First-principles data

YSc3InN5 [Imm2], at 5 GPa by PBEsol -> volume 12 Å³/atom
CdMgS2 [No. 160] by PBE -> formation energy -1.0 eV/atom
Nb3W2Mo [P3m1], +1.6% uniaxial strain along [11-20] by PBE -> volume 17 Å³/atom
Ga2B3P5 [No. 44], -1.2% [001] uniaxial strain by PBEsol -> longest distance from P to its first shell of neighbours 2.043 Å, mean transverse strain 0.310 %